Calculated properties

compound	system	functional	remark	result
single interstitial K atom in a-Nb2O5	q = +1, mean over supercells	PBEsol on r2SCAN geometries	not checked against measurements; a learned potential made the glass	barrier to migrate 10 Å from its lowest site 2.20 eV
hydroxylated monoclinic ZrO2(-111) facet bearing 4.5 bridging OH groups per square nanometer	tetrakis(dimethylamido)zirconium adsorbed on a full inhibitor layer of (dimethylamino)trimethylsilane (bound by SiMe3(NMe2) + H* → SiC3H9* + C2H7N; 3.0 per nm²), less one molecule per cell,, 1.33 nm² surface unit cell	transition-state theory on r2SCAN+rVV10	not checked against measurements; with estimated vibrations	Arrhenius activation energy of molecular desorption (250 °C) 1.13 eV; log10 of the prefactor of molecular desorption in s⁻¹ (250 °C) 23.2; log10 of the rate constant of molecular desorption in s⁻¹ (150 °C) 9.8; log10 of the rate constant of molecular desorption in s⁻¹ (250 °C) 12.3
gaseous MoCp⁺	triplet, cation of: (cyclopentadienyl)molybdenum	r2SCAN-D4//ωB97X-D3(BJ)	-	electronic energy of the quintet relative to the triplet 0.17 eV
amorphous In-Ga-O with In:Ga = 1:1	O atom (bonded to 2 In and 2 Ga; to 1 In and 2 Ga without the defect; 2.96 Å from the defect) at an O vacancy (charge 0; the missing O was bonded to 3 In; nearest metals In at 1.7 Å, In at 1.9 Å, In at 2.6 Å, Ga at 3.4 Å and Ga at 3.5 Å)	DFT (r2SCAN)	not checked against measurements; a learned potential made the glass; with the core hole its sign may differ	initial-state O 1s binding-energy shift (relative to its element's mean in the defect-free film) 0.30 eV; initial-state O 1s binding-energy shift (relative to the same atom without the defect) 0.29 eV
elementary step TiNF2* → TiNF* + F* at the N/Ti-terminated (100) surface of TiN	-	rev-vdW-DF2	this method puts whole depositions too far uphill	reaction energy (each species adsorbed separately) 1.21 eV
O3 adsorbed on the hydroxylated α-Al2O3 (0001) surface (15.3 bridging OH nm⁻²)	molecular adsorption, coverage 0.73 nm⁻²	HSE06-D3//r2SCAN+rVV10	not checked against measurements; the gap nearly closes, so it's sensitive to the cell and method	adsorption energy (negative if bound) -0.26 eV
dissociation of adsorbed RhCl(PF3)2 to adsorbed RhCl(PF3) and PF3 on the Rh(111) surface with CH3 preadsorbed at a coverage of 6.4 nm⁻²	1.57 nm² surface supercell	harmonic transition-state theory on rev-vdW-DF2	this method missed its lab check on clean surfaces' barriers; the barrier may be too high, as the path starts above the reactants' lowest state; may be too fast, as any rise to the separated fragments isn't counted	log10 of the forward rate constant in s⁻¹ (200 °C) 3.7; log10 of the forward rate constant in s⁻¹ (300 °C) 5.3; log10 of the forward rate constant in s⁻¹ (400 °C) 6.4; log10 of the reaction probability per collision from the gas (300 °C, if the layer doesn't block it) 0.0
a Si vacancy with added 2 H near the interface of HfO2/SiO2 on Si0.75Ge0.25(001) strained to Si	3.1 Å into the Si0.75Ge0.25 from interface 1, the upper (001) face of Si0.75Ge0.25 against SiO2	TASK	one site in one model; the same calculation in HSE06 missed its lab check	transition level above valence band of Si0.75Ge0.25 (0/-1) 0.69 eV
otherwise H-covered 4H-SiC(000-1)	reaction CH3* → CH2* + H* (decomposition of an adsorbed fragment; the group's H moves to a surface C atom that is two bonds from its site) at two neighbouring top atoms (C-CH3 and bare C), surface cell area 0.98 nm²	r2SCAN+rVV10	-	length of the new H-C bond in the product 1.10 Å
H-covered Si(001)-2×1, calculated in a cell of four dimers	reaction H* + H* → H2(g) (recombinative desorption) at neighbouring atoms of two dimers in one row (Si-H and Si-H), 1.18 nm² cell	transition-state theory on rev-vdW-DF2//r2SCAN+rVV10	r2SCAN+rVV10 missed its lab check on barriers	log10 of the rate constant of crossing the barrier in s⁻¹ (400 °C) -1.3; log10 of the rate constant of crossing the barrier in s⁻¹ (600 °C) 2.3; log10 of the rate constant of crossing the barrier in s⁻¹ (800 °C) 4.5; log10 of the rate constant of crossing the barrier in s⁻¹ (1000 °C) 6.1
Ni-doped m-HfO2 (P21/c), 9.38 cat% Ni, with 4.69% compensating O vacancies	cell and ions relaxed to zero stress, single Hf29Ni3O61 SQS cell	DFT (PBEsol)	not checked against measurements; the gap is narrow, which makes responses unsure; an electronic state is unsure	mean optical permittivity 5.01
the reaction SiClI* → SiCl* + I* on Ni-terminated δ-Ni2Si(100) (axes b < a < c)	-	r2SCAN+rVV10//rev-vdW-DF2	not checked against measurements; an adsorbate has partly split	reaction energy (each species adsorbed separately) -0.14 eV